First-principles data

| Formula | Space group | System | Method | Remark | Result |
|---|---|---|---|---|---|
| oxidative addition Ir(acac)(CO) (g) + SiH$_4$ (g) → IrH(SiH$_3$)(acac)(CO) (g) | - | acac: acetylacetonate | ωB97M-V//ωB97X-D3(BJ) | this method missed its lab check on transition metals' reaction enthalpies | reaction enthalpy at 298 K -245.0 kJ/mol; Gibbs energy of reaction at 100 °C and 1 bar -192.6 kJ/mol; Gibbs energy of reaction at 200 °C and 1 bar -178.0 kJ/mol; Gibbs energy of reaction at 300 °C and 1 bar -163.6 kJ/mol; Gibbs energy of reaction at 400 °C and 1 bar -149.3 kJ/mol |
| gas-phase reaction SiCl3(NEtMe) → SiCl3 + NEtMe | - | - | a collision-limit estimate on ωB97M-V//PBE0-D3(BJ) | not checked against measurements | log10 of an upper bound on the high-pressure rate constant in s⁻¹ (200 °C) -25.4; log10 of an upper bound on the high-pressure rate constant in s⁻¹ (300 °C) -17.5; log10 of an upper bound on the high-pressure rate constant in s⁻¹ (400 °C) -12.0 |
| monoclinic (P21/c) HfO2 with uncompensated vacancies on 3.12% of the O sites | - | clamped to the polar phase's (001) plane at +2% biaxial strain, in its own lowest orientation, Hf32O62 cell | r2SCAN+rVV10 | - | density 10.127 g/cm³; effective polar phonon frequency 350 cm-1 |
| diamond cubic elemental silicon | - | $\mathrm{Tc_{i}}$ defect, charge -1, spin 1, about Td symmetry, nucleus: Si with 4 Si at 2.31 to 2.38 Å and 1 Tc at 2.46 Å, 2.46 Å from the atom with the most spin, mean of 4 alike | PBEsol on HSE06 geometries | sensitive to the k-mesh; the isotropic part lacks core polarization | isotropic ²⁹Si hyperfine coupling a -4.81 MHz; axial ²⁹Si hyperfine coupling b (A∥ = a + 2b) 3.62 MHz |
| H interstitial near the SiO$_2$/Si(001) interface (model 2) | - | 0.1 Å into the Si from interface 2, bonded to 2 Si at charge +1, bonded to 1 Si at charge -1, Fermi level at the VBM of Si, against H2 molecules | HISS | one site in one model; not checked against measurements | formation energy (charge +1) 0.07 eV; formation energy (charge 0) 0.84 eV; formation energy (charge -1) 2.39 eV |
| stepped Mo(110) with a single Mo adatom and a close-packed step having In at every second edge position | - | - | transition-state theory on PBEsol with r2SCAN+rVV10's prefactor | the same calculation in r2SCAN+rVV10 missed its lab check on barriers; the adatom is metastable, as it's lower once it enters or rearranges the surface; the added element's arrangement is assumed | rate per path of hopping on the terrace (25 °C) 100 s⁻¹; rate per path of hopping on the terrace (100 °C) 12000 s⁻¹; rate per path of hopping on the terrace (250 °C) 2.6e+06 s⁻¹; rate per path of hopping on the terrace (400 °C) 5.3e+07 s⁻¹ |
| amorphous In-Ga-O with In:Ga = 3:1 | - | O atom (bonded to 4 In at 2.07 to 2.33 Å), defect-free quenched configuration #1 | LAK on r2SCAN geometries | such values missed their lab check; a learned potential made the glass | quadrupole coupling C_Q of ¹⁷O 2.14 MHz |
| SiN:H (Si-rich, amorphous, H content 13 at.%, model Si$_{52}$N$_{56}$H$_{16}$) | - | reaction Si-H + HF → Si-F + H2 of one molecule with one Si-H bond, bond with min. E$_{TS}$ among those tested | PBE0-D3(BJ) on r2SCAN+rVV10 geometries | barely checked against measurements; the glass is a bond-switching model; probably about 0.2 eV too low, to judge by coupled cluster on molecules | activation barrier (from the molecule's lowest state beside the bond) 1.21 eV |
| Ti substituting for one Si atom at a depth of 2.1 Å in Sc-terminated ScSi(010) | - | axes c < a < b, Ti relaxes off the site | r2SCAN+rVV10 on rescaled rev-vdW-DF2 geometries | the same calculation in rev-vdW-DF2 missed its lab check on pure metals; a host atom moved far off its site; reference state: run without spin, though it may be magnetic | segregation energy (from the like site 5.4 Å deep, negative if this site is favored) -0.27 eV |
| gas-phase reaction IrF → Ir + F | - | - | a collision-limit estimate on PBE0-D3(BJ) | not checked against measurements; spin-orbit coupling is treated only roughly | log10 of an upper bound on the high-pressure rate constant in s⁻¹ (200 °C) -25.0; log10 of an upper bound on the high-pressure rate constant in s⁻¹ (300 °C) -18.0; log10 of an upper bound on the high-pressure rate constant in s⁻¹ (400 °C) -13.0 |
| isolated W_ad on Cu(100) (biaxial tension, ε = 1.5%) | - | - | r2SCAN+rVV10 | functionals disagree on its spin | distance to the nearest Cu atom (at the easiest hop's saddle) 2.40 Å; height above the clean surface's outermost atom (at the easiest hop's saddle) 1.84 Å; Bader charge (at the easiest hop's saddle) 0.23 e; magnitude of its Hirshfeld spin moment (at the easiest hop's saddle) 3.82 μB |
| Au atom occupying an Ni site in amorphous Ni$_{50}$Zr$_{50}$ | - | site-averaged | r²SCAN | not checked against measurements; a learned potential made the glass; only 1 site gave a value; sites were chosen for an easy hop of the host's atom | binding energy to a neighbouring Ni vacancy (positive if they attract) -0.11 eV; barrier to hop into a neighbouring Ni vacancy 0.40 eV |
| monoclinic hafnium dioxide | P2$_1$/c, #14 | $\mathrm{In_{Hf}}$ defect, charge -1, atom: O with 3 Hf at 2.11 to 2.19 Å and 1 In at 2.39 Å, 2.4 Å from the defect | PBEsol ΔSCF on r2SCAN geometries | such values missed their lab check | core-level O 1s binding-energy shift (relative to the same site in the perfect crystal) -0.53 eV; core-level O 1s binding-energy shift (relative to the mean over O's sites in the perfect crystal) -0.29 eV |
| metallic rhodium (Rh) | Fm$\bar{3}$m, #225 | substitutional Ni on the Rh site at the (111) intrinsic stacking fault | r²SCAN | - | Bader charge of Ni (on the site nearest the fault plane) 0.26 e; distance from Ni to its nearest atom (on the site nearest the fault plane) 2.665 Å; Bader charge of Ni (far from the fault) 0.26 e; distance from Ni to its nearest atom (far from the fault) 2.668 Å; relaxation volume (far from the fault) -2.4 Å³ |
| GaF$_3$(01$\bar{1}$2) slab at its fivefold-coordinated site | - | reaction Ga(Me2amd)* + 2 F* → Ga vacancy + GaF2(Me2amd)(g) (Me2amd = N,N'-dimethylacetamidinate) at a top Ga atom (originally bonded to 5 F), cell area 2.01 nm² | HSE06-D3(BJ)//r2SCAN+rVV10 | not checked against measurements | desorption energy of the etch product 4.94 eV |
| amorphous SiO$_2$ with a methylated surface, used as a model of SiOCH, having 2.8 Si-CH$_3$ and 1.4 OH per square nanometer | - | reaction O-H* + Mo(NMe2)4 → O-Mo(NMe2)3* + HNMe2 (Mo(NMe2)4 = tetrakis(dimethylamido)molybdenum), supercell area of 1.45 nm² | r2SCAN+rVV10 | one patch of a glass that a learned potential made; the slab may have a lower form | H-N distance at the transition state (a bond that the reaction forms) 1.30 Å; Mo-O distance at the transition state (a bond that the reaction forms) 2.97 Å; O-H distance at the transition state (a bond that the reaction breaks) 1.18 Å; Mo-N distance at the transition state (a bond that the reaction breaks) 2.05 Å; lower bound on the transition state's imaginary frequency 502 cm-1; zero-point correction to the transition-state energy (relative to the separated reactants) -0.03 eV |
| first transition state in the aqueous oxidation of the Ga-As bond of GaCl2(H2O)-AsH2 (a cluster model of GaAs) by Br2 | - | 3 further explicit waters, etchant at 1 mol/L, multistep oxidation; at this point: As-Br forms and Br-Br breaks | ωB97M-V/SMD//B3LYP-D4 | - | Ga-As Wiberg bond order (bond to the leaving group) 0.96; intrinsic atomic orbital charge on the central Ga 0.75 e; intrinsic atomic orbital charge on the leaving As -0.11 e |
| gallia (Ga$_2$O$_3$) | C2/m, #12 | isostructural with β-Ga2O3, a > c > b, 104° between a and c, [100] tensile strain under uniaxial stress conditions | HSE06 on r2SCAN geometries | on a coarse k-mesh that may miss the band edges | band gap (at r2SCAN's highest stress) 3.69 eV |
| GaAs (F-43m) with Ge replacing 3.7% of the As atoms (8.1×10²⁰ cm⁻³) | - | ordered neutral dopants, r2SCAN lattice parameters of the pristine host, site symmetry -43m | r²SCAN | not checked against measurements | mean nearest-neighbor distance of Ge 2.413 Å; displacement of Ge from the lattice site 0.00 Å; mean nearest-neighbor distance of the replaced atom in the undoped host 2.454 Å |
| isolated neutral Br–Rb diatomic system | - | zero of energy at infinitely separated atoms, lowest electronic state obtained | scalar-relativistic LDA | not checked against measurements | interaction energy (0.3 Å apart) 8265.1 eV; interaction energy (0.35 Å apart) 5589.2 eV; interaction energy (0.4 Å apart) 3873.1 eV; interaction energy (0.45 Å apart) 2773.5 eV; interaction energy (0.5 Å apart) 2060.7 eV; interaction energy (0.6 Å apart) 1131.0 eV |
| atomic H adlayer on Al-terminated RuAl(100) | - | A = 1.07 nm² | rev-vdW-DF2 | lies above a mixture of thinner and denser layers in rev-vdW-DF2 | work function (3.7 per nm²) 4.07 eV; mean Bader charge per adsorbate (3.7 per nm²) -0.57 e; work function (7.4 per nm²) 4.71 eV; mean Bader charge per adsorbate (7.4 per nm²) -0.56 e; work function (11.2 per nm²) 4.88 eV; mean Bader charge per adsorbate (11.2 per nm²) -0.55 e |
| reaction CClBr$_2$(g) + e⁻ → CBr$_2$⁺(g) + Cl(g) + 2e⁻ | - | - | B2GP-PLYP-D3(BJ)//ωB97X-D3(BJ) | not checked against measurements | thermochemical threshold energy at 0 K 11.63 eV |
| IGZO (ZnInGaO$_4$) | R3m, #160 | $\mathrm{Mg_{Ga}}$ defect, ordered host, defect charge -1, defect density 1E20/cm³, carrier scattering of phonons omitted, direction-averaged | r2SCAN + T-matrix and Boltzmann transport | this method missed its lab check on dopants that give free carriers; the real, disordered material conducts heat much less well | lattice thermal conductivity at 300 K (with only the defect's mass change) 24.2 W/(m K) |
| gaseous MoMeCl⁻ | - | sextet, anion of: chloro(methyl)molybdenum | ωB97M-V//ωB97X-D3(BJ) | - | electronic energy of the quartet relative to the sextet 0.45 eV |